First-principles data

DFT-r2SCAN predicts that Ni2SbTe3 (space group C2/m) has a 3d orbital population per Ni atom (occupied states) of 8.8, a Ni 3d-band center vs. E_F (occupied states) of -2.52 eV, a 5s orbital population per Sb atom (occupied states) of 1.9, a Sb 5s-band center vs. E_F (occupied states) of -9.22 eV, a 5p orbital population per Sb atom (occupied states) of 3.3 and a Sb 5p-band center vs. E_F (occupied states) of -3.09 eV. r2SCAN+rVV10 predicts that BaMgAgSb2 (space group I-4m2) has a 5p orbital population per Ba atom (occupied states) of 6.0, a Ba 5p-band center vs. E_F (occupied states) of -13.89 eV, a 4d orbital population per Ag atom (occupied states) of 9.9, an Ag 4d-band center vs. E_F (occupied states) of -4.79 eV, a 5s orbital population per Sb atom (occupied states) of 1.8 and a Sb 5s-band center vs. E_F (occupied states) of -9.24 eV. r2SCAN+rVV10 gives Nb5S8 (space group P312) a 4d orbital population per Nb atom (occupied states) of 4.1, a 3p orbital population per S atom (occupied states) of 4.4 and a S 3p-band center vs. E_F (occupied states) of -4.00 eV. r2SCAN+rVV10 gives C10H14O4 (space group C2) a 2p orbital population per C atom (occupied states) of 2.7, a normalized first moment of the occupied C 2p projected density of states about the VBM of -4.45 eV, a 1s orbital population per H atom (occupied states) of 0.7, a normalized first moment of the occupied H 1s projected density of states about the VBM of -4.61 eV, a 2p orbital population per O atom (occupied states) of 4.4 and a normalized first moment of the occupied O 2p projected density of states about the VBM of -3.05 eV. DFT-r2SCAN gives MgZrZnGa (space group Pmmm) a 4d orbital population per Zr atom (occupied states) of 3.7, a Zr 4d-band center vs. E_F (occupied states) of -1.77 eV, a 3d orbital population per Zn atom (occupied states) of 9.9, a Zn 3d-band center vs. E_F (occupied states) of -7.31 eV, a 4s orbital population per Ga atom (occupied states) of 1.4 and a Ga 4s-band center vs. E_F (occupied states) of -6.53 eV. DFT-r2SCAN gives NpOsSi (space group Pnma) a 6d orbital population per Np atom (occupied states) of 2.8, a Np 6d-band center vs. E_F (occupied states) of -2.98 eV, a 5f orbital population per Np atom (occupied states) of 4.0, a Np 5f-band center vs. E_F (occupied states) of -1.07 eV, a 5d orbital population per Os atom (occupied states) of 7.0 and an Os 5d-band center vs. E_F (occupied states) of -2.82 eV. DFT-r2SCAN gives SmNiSb2 (space group P4/nmm) a 5p orbital population per Sb atom (occupied states) of 3.5 and a Sb 5p-band center vs. E_F (occupied states) of -3.24 eV. DFT-r2SCAN gives La8IrPt2C (space group P2/m) a 5d orbital population per La atom (occupied states) of 2.0, a La 5d-band center vs. E_F (occupied states) of -1.93 eV, a 4f orbital population per La atom (occupied states) of 0.2, a La 4f-band center vs. E_F (occupied states) of -2.14 eV, a 5d orbital population per Ir atom (occupied states) of 7.9 and an Ir 5d-band center vs. E_F (occupied states) of -2.99 eV. DFT-r2SCAN predicts that Pd4Au3In (space group I4/mmm) has a 5p orbital population per In atom (occupied states) of 2.0 and an In 5p-band center vs. E_F (occupied states) of -4.03 eV. DFT-r2SCAN predicts that NiRh2Se2 (space group Ibam) has a 3d orbital population per Ni atom (occupied states) of 8.9, a Ni 3d-band center vs. E_F (occupied states) of -2.09 eV, a 4d orbital population per Rh atom (occupied states) of 8.3, a Rh 4d-band center vs. E_F (occupied states) of -2.47 eV, a 4p orbital population per Se atom (occupied states) of 4.2 and a Se 4p-band center vs. E_F (occupied states) of -5.47 eV. r2SCAN+rVV10 gives Ga2ZrI6 (space group R-3) a 4s orbital population per Ga atom (occupied states) of 1.9, a normalized first moment of the occupied Ga 4s projected density of states about the VBM of -3.81 eV, a 4p orbital population per Ga atom (occupied states) of 1.2, a 4d orbital population per Zr atom (occupied states) of 2.7, a 5p orbital population per I atom (occupied states) of 5.2 and a normalized first moment of the occupied I 5p projected density of states about the VBM of -2.71 eV. r2SCAN+rVV10 predicts that Ba2LaNpS6 (space group P21/c) has a 5f orbital population per Np atom (occupied states) of 3.9, a normalized first moment of the occupied Np 5f projected density of states about the VBM of -1.11 eV, a 3p orbital population per S atom (occupied states) of 4.8 and a normalized first moment of the occupied S 3p projected density of states about the VBM of -1.82 eV. DFT-r2SCAN gives Mg5Au2Ga5 (space group C2/m) a 5d orbital population per Au atom (occupied states) of 9.6, an Au 5d-band center vs. E_F (occupied states) of -5.62 eV, a 4s orbital population per Ga atom (occupied states) of 1.4, a Ga 4s-band center vs. E_F (occupied states) of -6.53 eV, a 4p orbital population per Ga atom (occupied states) of 2.9 and a Ga 4p-band center vs. E_F (occupied states) of -3.23 eV. r2SCAN+U gives CaV2(PO4)2 (space group C2/c) a 3d orbital population per V atom (occupied states) of 3.4, a normalized first moment of the occupied V 3d projected density of states about the VBM of -1.19 eV, a 3p orbital population per P atom (occupied states) of 1.0, a normalized first moment of the occupied P 3p projected density of states about the VBM of -7.92 eV, a 2p orbital population per O atom (occupied states) of 5.1 and a normalized first moment of the occupied O 2p projected density of states about the VBM of -5.68 eV. DFT-r2SCAN predicts that Th2FeB10 (space group Pbam) has a 2p orbital population per B atom (occupied states) of 2.4 and a B 2p-band center vs. E_F (occupied states) of -5.20 eV. r2SCAN+U gives CuMgP2O7 (space group P21/c) a 3d orbital population per Cu atom (occupied states) of 9.2, a normalized first moment of the occupied Cu 3d projected density of states about the VBM of -3.09 eV, a 3p orbital population per P atom (occupied states) of 1.1, a normalized first moment of the occupied P 3p projected density of states about the VBM of -5.52 eV, a 2p orbital population per O atom (occupied states) of 5.1 and a normalized first moment of the occupied O 2p projected density of states about the VBM of -3.08 eV. DFT-r2SCAN predicts that Ba5AgIn2 (space group I4/mcm) has a 5p orbital population per Ba atom (occupied states) of 6.0, a Ba 5p-band center vs. E_F (occupied states) of -14.49 eV, a 4d orbital population per Ag atom (occupied states) of 9.9, an Ag 4d-band center vs. E_F (occupied states) of -4.62 eV, a 5s orbital population per In atom (occupied states) of 1.6 and an In 5s-band center vs. E_F (occupied states) of -4.98 eV. DFT-r2SCAN predicts that ScMgB4 (space group P6/mmm) has a 3d orbital population per Sc atom (occupied states) of 1.8, a Sc 3d-band center vs. E_F (occupied states) of -2.93 eV, a 2p orbital population per B atom (occupied states) of 2.7 and a B 2p-band center vs. E_F (occupied states) of -3.68 eV. DFT-r2SCAN predicts that Ca2Pd2Cu (space group Immm) has a 4d orbital population per Pd atom (occupied states) of 9.6, a Pd 4d-band center vs. E_F (occupied states) of -3.01 eV, a 3d orbital population per Cu atom (occupied states) of 9.8 and a Cu 3d-band center vs. E_F (occupied states) of -2.55 eV. r2SCAN+rVV10 predicts that C7H13NO8 (space group P21) has a 2p orbital population per C atom (occupied states) of 2.4, a normalized first moment of the occupied C 2p projected density of states about the VBM of -5.38 eV, a 1s orbital population per H atom (occupied states) of 0.6, a normalized first moment of the occupied H 1s projected density of states about the VBM of -6.04 eV, a 2p orbital population per O atom (occupied states) of 4.7 and a normalized first moment of the occupied O 2p projected density of states about the VBM of -3.56 eV. DFT-r2SCAN gives SrHg4F12 (space group Im-3) a 5d orbital population per Hg atom (occupied states) of 9.7, a Hg 5d-band center vs. E_F (occupied states) of -4.63 eV, a 2p orbital population per F atom (occupied states) of 5.7 and a F 2p-band center vs. E_F (occupied states) of -2.74 eV. r2SCAN+rVV10 predicts that C12H20Cl2N2O2Pd (space group P21) has a 2p orbital population per C atom (occupied states) of 2.8, a normalized first moment of the occupied C 2p projected density of states about the VBM of -4.85 eV, a 2p orbital population per O atom (occupied states) of 4.2, a normalized first moment of the occupied O 2p projected density of states about the VBM of -5.48 eV, a 3p orbital population per Cl atom (occupied states) of 5.5 and a normalized first moment of the occupied Cl 3p projected density of states about the VBM of -1.65 eV. r2SCAN+rVV10 gives BaCaMgSe3 (space group Cmcm) a 5p orbital population per Ba atom (occupied states) of 6.0, a normalized first moment of the occupied Ba 5p projected density of states about the VBM of -12.44 eV, a 4p orbital population per Se atom (occupied states) of 5.4 and a normalized first moment of the occupied Se 4p projected density of states about the VBM of -1.47 eV. DFT-r2SCAN predicts that La2ScZnO (space group P4/mmm) has a 5d orbital population per La atom (occupied states) of 2.5, a La 5d-band center vs. E_F (occupied states) of -1.51 eV, a 4f orbital population per La atom (occupied states) of 0.1, a La 4f-band center vs. E_F (occupied states) of -1.76 eV, a 3d orbital population per Sc atom (occupied states) of 1.6 and a Sc 3d-band center vs. E_F (occupied states) of -1.92 eV. DFT-r2SCAN gives Ti10CoAs5 (space group I422) a 4p orbital population per As atom (occupied states) of 3.9 and an As 4p-band center vs. E_F (occupied states) of -4.29 eV. DFT-r2SCAN predicts that Y2CoGaC (space group P4/mmm) has a 4d orbital population per Y atom (occupied states) of 2.0, an Y 4d-band center vs. E_F (occupied states) of -2.66 eV, a 3d orbital population per Co atom (occupied states) of 7.6, a Co 3d-band center vs. E_F (occupied states) of -2.89 eV, a 4s orbital population per Ga atom (occupied states) of 1.2 and a Ga 4s-band center vs. E_F (occupied states) of -6.47 eV. r2SCAN+rVV10 predicts that Ba3Bi4O (space group P21/c) has a 5p orbital population per Ba atom (occupied states) of 5.9, a normalized first moment of the occupied Ba 5p projected density of states about the VBM of -13.24 eV, a 6s orbital population per Bi atom (occupied states) of 1.9, a normalized first moment of the occupied Bi 6s projected density of states about the VBM of -10.40 eV, a 6p orbital population per Bi atom (occupied states) of 3.7 and a normalized first moment of the occupied Bi 6p projected density of states about the VBM of -1.88 eV. DFT-r2SCAN gives Pd4Au3Zn2 (space group C2/m) a 4d orbital population per Pd atom (occupied states) of 9.5, a Pd 4d-band center vs. E_F (occupied states) of -2.55 eV, a 5d orbital population per Au atom (occupied states) of 9.7, an Au 5d-band center vs. E_F (occupied states) of -4.49 eV, a 3d orbital population per Zn atom (occupied states) of 10 and a Zn 3d-band center vs. E_F (occupied states) of -7.32 eV. DFT-r2SCAN gives Ba2In2Si3O10S (space group Pca21) a 3p orbital population per Si atom (occupied states) of 0.9, a normalized first moment of the occupied Si 3p projected density of states about the VBM of -4.32 eV, a 2p orbital population per O atom (occupied states) of 5.2, a normalized first moment of the occupied O 2p projected density of states about the VBM of -2.66 eV, a 3p orbital population per S atom (occupied states) of 4.9 and a normalized first moment of the occupied S 3p projected density of states about the VBM of -0.77 eV. r2SCAN+rVV10 gives C24H35I2NO5 (space group P1) a 2p orbital population per C atom (occupied states) of 2.8, a normalized first moment of the occupied C 2p projected density of states about the VBM of -5.30 eV, a 1s orbital population per H atom (occupied states) of 0.7, a normalized first moment of the occupied H 1s projected density of states about the VBM of -5.41 eV, a 2p orbital population per O atom (occupied states) of 4.5 and a normalized first moment of the occupied O 2p projected density of states about the VBM of -4.33 eV. r2SCAN+rVV10 gives Ba2Sn2As2P (space group C2/m) a 5p orbital population per Ba atom (occupied states) of 6.0, a Ba 5p-band center vs. E_F (occupied states) of -13.40 eV, a 5s orbital population per Sn atom (occupied states) of 1.5, a Sn 5s-band center vs. E_F (occupied states) of -7.08 eV, a 5p orbital population per Sn atom (occupied states) of 2.4 and a 4s orbital population per As atom (occupied states) of 1.7. DFT-r2SCAN predicts that MnPt9Sb2 (space group P4/mmm) has a 3d orbital population per Mn atom (occupied states) of 5.4, a Mn 3d-band center vs. E_F (occupied states) of -3.12 eV, a 5d orbital population per Pt atom (occupied states) of 9.1, a Pt 5d-band center vs. E_F (occupied states) of -3.57 eV, a 5s orbital population per Sb atom (occupied states) of 1.7 and a Sb 5s-band center vs. E_F (occupied states) of -10.48 eV.